- ordered AlAs0.125P0.375Sb0.5 in R-3m: SCAN+rVV10 electronic DOS in a window of about ±0.4 eV centered on the Fermi energy 0.328 states/eV per atom
- PtTe in R-3m, Ir at the Pt position (Ir_Pt), 1 in 14: r²SCAN electronic DOS in a window of about ±0.4 eV centered on the Fermi energy 0.447 states/eV per atom